Formula & Space group & System & Theory & Remark & Result \\
\hline
ordered InAs0.8Sb0.2 & R3m & - & LAK & doubtful: it includes the strain energy of another functional's geometry & formation energy -0.40 eV atom⁻¹ \\
ordered Zn0.8Cd0.2S0.4Te0.6 & Cm & - & DFT-PBEsol & - & volume per atom 25.3 Å3/atom \\
TaNiSb & P6_3/mmc & - & vdW-DF3-opt2 & doubtful & DOS near EF (about ±0.2 eV) 0.727 states/eV per atom \\
NaLiSeO4 & I-4 & - & HSE06+BSE & - & binding energy of the lowest zero-momentum exciton 3.007 eV; first bright exciton energy EX 4.856 eV; refractive index n at 589 nm with electron-hole interaction 1.621 \\
Ga6P2As3Sb & P-4m2 & +3% biaxial strain in the (001) plane & DFT-PBEsol & - & volume per atom 23.4 Å3/atom \\
LaPrSc2Pt4Zn2 & C222 & - & PET-OMat-S (machine-learned potential) & - & formation energy -0.99 eV atom⁻¹ \\
MgSn & Pm-3m & on the lattice of InSn & DFT-PBEsol & - & DOS near EF (about ±0.2 eV) 0.507 states/eV per atom; direction-averaged Drude plasma frequency 9.438 eV; orientationally averaged ρλ figure of merit 7.525 10⁻¹⁶ Ω m² \\
Ti2RhAl3 & P3m1 & - & MS-PBEl & - & calculated band-gap energy 0.00 eV \\
BaMgPH & P6_3mc & -2% biaxial strain in the (0001) plane & DFT-PBEsol & - & ΔE vs. the undeformed cell 6.131 meV atom⁻¹; mean in-plane stress (negative in compression) -2.189 GPa \\
ZnAlNO & Pmc2_1 & - & r2SCAN+D3(BJ)-ATM & - & volume per atom 10.9 Å3/atom \\
Al2BiSbO8 & Cmmm & - & DFT (LDA) & without LO-TO splitting & highest optical phonon frequency at Γ 769 cm⁻¹ \\
Cd2MgS2Te & Imm2 & - & DFT-r2SCAN & - & lowest zone-centre optic mode frequency (negative when imaginary) 44.83 cm⁻¹; average lattice thermal conductivity at 300 K 6.247 W/m·K; lattice thermal conductivity (κxx + κyy + κzz)/3 at 300 K with one isotope per element 6.433 W/m·K \\
TiCoPdGa & I-4m2 & at 4 GPa & DFT-PBEsol & - & volume per atom 13.0 Å3/atom \\
ordered Mg0.8Hg0.2Te & R3m & - & DFT-PBEsol & - & volume per atom 33.6 Å3/atom \\
MoRhAl & I4mm & - & PET-OMat-S (machine-learned potential) & without LO-TO splitting & highest optical phonon frequency at Γ 347 cm⁻¹ \\
HfN2O6F2 & P-3m1 & - & HSE06+D3 & doubtful: two programs disagree under rVV10 & c 5.984 Å \\